According to rVV10, W3MoO8 in P-6m2 (remark: doubtful: the gap is so narrow that the bands may be inverted) has a CBM effective mass of 0.68 m₀.

At the RPBE level, TaCrN2 in Pmm2 shows an average volume per atom of 9.8 Å³/atom.

At the PBE+D3(BJ) level, CuPt-ordered InGaSb$_{2}$ in R3m, #160 shows an average volume per atom of 31.9 Å³/atom.

According to DFT (PBE), Hf$_{2}$ZrSnO$_{8}$ (hafnium zirconium tin oxide) in Pmm2, #25 has a CBM effective mass of 0.51 m₀.

According to DFT (PBEsol), Fe$_{2}$Co$_{2}$N (iron cobalt nitride) in P4/mmm, #123 ((001) biaxial strain, ε = +1.6%) has an electronic density of states near the Fermi level (within about 0.2 eV) of 0.920 states/eV per atom, an electron spin polarization in an energy window around E$_{F}$ of -49.55 % and a maximum site-projected spin moment of 2.400 μB.

At the DFT (PBEsol) level, ScGaN2 in P3m1 (+4.5% biaxial strain in the (11-20) plane, other dimensions held) shows a CBM effective mass of 0.19 m₀.

At the DFT-LDA level, 2H-molybdenum(IV) telluride ((0001) biaxial strain, ε = +1.5%) shows a lowest ω$_{opt}$(Γ) (< 0 if imaginary) of 25.66 cm^-1.

According to SCAN, TiCrO$_{3}$ (titanium chromium oxide) in R3c, #161 (remark: doubtful) has a maximum site-projected spin moment of 2.490 μB.